Calculated properties

| Compound | Case | Theory | Remark | Ru-O bond length (min) [Å] | Ru-O bond length (max) [Å] | z coordinate relative to the highest non-hydrogen atom of the slab without adsorbate [Å] |
|---|---|---|---|---|---|---|
| Si0.5Ge0.5(100)-(2×1), with one Cl on each dimer atom | Ru atom (bonded to 4 O) of intact adsorbed RuO4, coverage 0.82 per nm² | r²SCAN+rVV10 | one random arrangement of the alloy; at best metastable, as a reacted form is lower; a bond of the surface opens | 1.67 | 1.91 | 1.5 |